Calculations on Al on Hf's site next to interstitial H in HfO2 (space group Pca21) (charge -1, spin 1/2, about C1 symmetry, nucleus: Hf with 7 O at 2.03 to 2.27 Å, 5.91 Å from the atom with the most spin) with PBEsol on HSE06 geometries (remark: this charge is never the stable one; the electron may be partly the host's own) yield a N↑ − N↓ in the atom's Voronoi cell of 0.004 electrons.
With PBEsol on HSE06 geometries, we obtain for the Ga_Si-Si_C associate in 4H-silicon carbide (4H polytype, charge 0, spin 1/2, on the hexagonal site of Si and the quasi-cubic site of C, about Cs symmetry, nucleus: Si with 3 C at 1.87 to 1.88 Å and 1 Si at 2.15 Å, 2.15 Å from the atom with the most spin, mean of 2 alike) (remark: a mean over unlike nuclei or directions) a N↑ − N↓ in the atom's Voronoi cell of 0.023 electrons.
Calculations on Rh_Zr in monoclinic zirconium dioxide (space group P21/c, monoclinic) (charge -2, spin 1/2, about C1 symmetry, nucleus: Zr with 7 O at 1.98 to 2.27 Å, 3.26 Å from the atom with the most spin) with DD-PBE0 on HSE06 geometries (remark: this charge is never the stable one) yield a N↑ − N↓ in the atom's Voronoi cell of 0.002 electrons.
With r2SCAN on HSE06 geometries, we obtain for the W_Hf-V_O associate in HZO (HfZrO4) (space group Pc, monoclinic) (polar orthorhombic phase, Hf and Zr in alternate (001) planes, charge -1, spin 1/2, on the O site with 1 Hf and 2 Zr at a mean 2.11 Å, about C1 symmetry, nucleus: Zr with 6 O at 2.15 to 2.40 Å and 1 W at 2.81 Å, 2.81 Å from the atom with the most spin) (remark: this charge is never the stable one; the ground state is unsure) a N↑ − N↓ in the atom's Voronoi cell of -0.028 electrons.